CaHfNb2B8 (#71) by HSE06 hybrid DFT => calculated electronic band gap 0.00 eV
CrRh2Pt (C2/m) by GGA-PBEsol => calculated electronic band gap 0.00 eV
SnInAsSe (#156) by HSE06+D3(BJ) => calculated electronic band gap 0.56 eV
CdHg3S4 (#215), on the lattice of MgHg3S4 by HSE06 hybrid DFT => calculated electronic band gap 0.84 eV
TiVNi2Si4 (#123) by optB86b-vdW => calculated electronic band gap 0.00 eV
YCd2PO6 (#148) by HSE06 hybrid DFT => calculated electronic band gap 3.63 eV
In2Ga2S3Se (#8), +2% biaxial strain in the (100) plane by HSE06+D3(BJ) => calculated electronic band gap 1.40 eV
TiHfNi (Fmmm) by HSE06 hybrid DFT => calculated electronic band gap 0.00 eV
CaMg3Se4 (Cm), at 3 GPa by HSE06 hybrid DFT => calculated electronic band gap 2.80 eV
Zn4SSe3 (#215) by HSE06 hybrid DFT => calculated electronic band gap 2.60 eV
HfS2 (#166), +1% uniaxial strain along [0001], other dimensions held by evGW0@PBEsol (remark: doubtful: the step to a band edge, which was taken from another method's bands, may not hold here) => calculated electronic band gap 2.06 eV; vs observed: unstrained HfS2 (P-3m1): band gap 1.9 eV
W3N (#182), on the lattice of Ti3N by HSE06 hybrid DFT => calculated electronic band gap 0.00 eV